Calculated properties

NbFeSe2 (P21/c, #14), atomically thin sheet, 1 ML
functional: r²SCAN+D3(BJ)
electronic density of states near the Fermi level (within about 0.2 eV): 0.252 states/eV per atom
spin polarisation near the Fermi level: 0.34 %
largest local spin magnetic moment μ_spin: 2.581 μB

germanium(II) oxide, S on the O site (SO) in a sheet, 1/16 substitution
functional: HISS
remark: doubtful
E_vac − E_VBM: 6.41 eV